{"formula": "MgTiNi4", "sg": "#216", "xc": "r²SCAN", "formation energy [eV/atom]": -0.29}
{"formula": "MnWB4", "sg": "#71", "xc": "r²SCAN", "remark": "doubtful", "formation energy [eV/atom]": -0.21}
{"formula": "Lu2Si2O7", "sg": "C2/m", "xc": "SevenNet-0 (machine-learned potential)", "formation energy [eV/atom]": -3.32}
{"formula": "Pb3HgSe2Te2", "sg": "R3m", "xc": "PET-MAD-S 1.6 (machine-learned potential)", "formation energy [eV/atom]": -0.46}
{"formula": "LaTi2GaC", "sg": "#123", "xc": "LDA", "remark": "doubtful: it includes the strain energy of another functional's geometry", "formation energy [eV/atom]": -0.17}
{"formula": "In2Ga2NSb3", "sg": "#156", "xc": "PBEsol", "formation energy [eV/atom]": 0.27}
{"formula": "CsMgAgS2", "sg": "#67", "xc": "optPBE-vdW", "formation energy [eV/atom]": -1.19}
{"formula": "CoNi7", "sg": "Fm-3m", "xc": "PET-OMat-S (machine-learned potential)", "formation energy [eV/atom]": 0.01}